1. clean Ru(0001) surface versus an a-HfO<sub>2</sub> surface with 6.7 OH groups per nm², initial uptake of HfCl4 after the inhibitor N,N-dimethylaniline (100 Pa; a full layer wherever it stays), gas-phase precursor at a pressure of 10 Pa: transition-state theory on rev-vdW-DF2//r2SCAN+rVV10 (no better than guessing on published processes) (remark: this method missed its lab check on sticking probabilities; first steps on ideal surfaces, not a film's selectivity; one patch of a glass that a learned potential made; the limits are for a further step that takes 1 s or no time; this approach missed its lab check on selectivity; uptake on HfO2 may be too high; uptake on Ru(0001) is rough) lower bound on log10(r<sub>uptake</sub> on Ru(0001) / r<sub>uptake</sub> on HfO<sub>2</sub>) at 150 °C -21.3, lower bound on log10(r<sub>uptake</sub> on Ru(0001) / r<sub>uptake</sub> on HfO<sub>2</sub>) at 250 °C -20.5, lower bound on log10(r<sub>uptake</sub> on Ru(0001) / r<sub>uptake</sub> on HfO<sub>2</sub>) at 350 °C -19.9, upper bound for the uptake rate on Ru(0001) relative to that on HfO<sub>2</sub>, as log10, at 150 °C -17.6, upper bound for the uptake rate on Ru(0001) relative to that on HfO<sub>2</sub>, as log10, at 250 °C -15.0, upper bound for the uptake rate on Ru(0001) relative to that on HfO<sub>2</sub>, as log10, at 350 °C -13.1